Calculated properties

We ran revM11 on K₃AuO₂ [Ibam] and found that its computed band gap is 8.32 eV. When La₂PtPd [Fm3̄m] is calculated with hybrid DFT (HSE06), the computed band gap is 0.00 eV. When PtNiSi₂ [Pmc2₁] (on the lattice of CoNiSi2) is calculated with r2SCAN+SOC, the computed band gap is 0.00 eV. We ran hybrid DFT (HSE06) on NaClF₆ [R3̄] and found that its computed band gap is 4.17 eV. When La₂Zr₂O₅Se₂ [I4/mmm] (at 6 GPa) is calculated with DFT (PBEsol), the computed band gap is 1.55 eV. We ran r2SCAN+D3(BJ) on AuS (gold monosulfide) [C2/m] (-2.25% biaxial strain in the (100) plane) and found that its computed band gap is 0.81 eV. We ran r2SCAN+D3(BJ) on Na4Mg2Zn2SbAs3 [Fmm2] and found that its computed band gap is 0.77 eV. When AuSnAs [R3m] is calculated with hybrid DFT (HSE06), the computed band gap is 1.30 eV. When WV₂TaC₄ [R3m] is calculated with optB88-vdW, the computed band gap is 0.00 eV. We ran hybrid DFT (HSE06) on Ba₃SrSn₂Te₆ [Cm] and found that its computed band gap is 1.93 eV. When Ba₃Sr₄O₇ [Immm] is calculated with DFT (PBEsol), the computed band gap is 2.30 eV. We ran TASK on SnSi3 [P3m1] and found that its computed band gap is 0.50 eV. We ran r2SCAN0+SOC on In₃Al₂Sb₂As₃ [R3m] (+2% uniaxial strain along [1-100]) and found that its computed band gap is 0.83 eV. When ZnHg₂Te₃ [I4̄m2] is calculated with hybrid DFT (HSE06), the computed band gap is 0.55 eV. We ran hybrid DFT (HSE06) on Sc2S3 [R-3] (at 1.5 GPa) and found that its computed band gap is 2.40 eV. In the lab, Sc2S3 (Fddd) at ambient pressure shows a band gap of 2.8 eV. We ran GW (G0W0@HSE06) on rock-salt yttrium mononitride [Fm3̄m] (-3% uniaxial strain along [001]) and found that its computed band gap is 0.91 eV. In experiments on unstrained YN (Fm-3m), the band gap is 1.5 eV. We ran DSH on tetragonal bismuthyl bromide [P4/nmm] and found that its computed band gap is 3.56 eV. In the lab, it shows a band gap of 2.87 eV. We ran HSE12s on C (carbon) [Fd3̄m] (-2.4% uniaxial strain along [111]) and found that its computed band gap is 5.35 eV. In the lab, unstrained C (diamond II, Fd-3m) shows a band gap of 5.47 eV. We ran r2SCAN+SOC on Heusler TaCo₂Al (-0.75% biaxial strain in the (001) plane) and found that its computed band gap is 0.00 eV. When KNaTl2I4 [P2/m] (-3% uniaxial strain along [100]) is calculated with GW (G0W0@r2SCAN), the computed band gap is 4.50 eV. When Ni₂CuAl₃ [Cmmm] (at 20 GPa) is calculated with HISS, the computed band gap is 0.00 eV. When BiAlO₃ [P4mm] is calculated with CAM-B3LYP, the computed band gap is 5.79 eV. We ran hybrid DFT (HSE06) on SrAlZn₂Ga [Imm2] and found that its computed band gap is 0.00 eV. We ran GW (G0W0@HSE06) on CaMgBiBr [R3̄m] and found that its computed band gap is 2.32 eV.